Q: What does DFT (PBE) give for rhombohedral Cd6HgTe7 (R3m, No. 160) (uniaxial strain ε = -1.5% along [0001])?
A: The mean lateral strain ε_lat is 0.422 %.